HSE06 gives Pb5S2Se2Te (space group R3m) (+2% strain applied along the [0001] axis) a volume of 29 Å³/atom. r²SCAN+D3(BJ) predicts that HfZrS3Se (space group Cm) has a volume of 23 Å³/atom. MACE-MPA-0 (machine-learned potential) predicts that CaCo2Ge2 (space group I4/mmm) has a volume of 16 Å³/atom. HSE06 predicts that Al3GaP2Sb2 (space group C2) has a volume of 24 Å³/atom. LDA predicts that VRu2Hg (space group Fm-3m) (at 10 GPa) has a volume of 14 Å³/atom. PBEsol gives CaZnCN (space group P4/nmm) a volume of 12 Å³/atom. r2SCAN gives NaLiCdTiO4 (space group I-4) (+3% (001) biaxial strain) a volume of 13 Å³/atom. LDA gives HgZnSn2Sb4 (space group I-4) a volume of 32 Å³/atom. HSE06 predicts that TaNb3W2Zn2 (space group I4mm) has a volume of 16 Å³/atom. PBEsol gives V2MoRh (space group Fm-3m) a volume of 14 Å³/atom. MACE-MPA-0 (machine-learned potential) predicts that MgZn3Se3Te (space group P3m1) has a volume of 26 Å³/atom. HSE06+D3(BJ) predicts that Zr2Sn2PtS10 (space group P-3m1) (at 1 GPa) has a volume of 20 Å³/atom.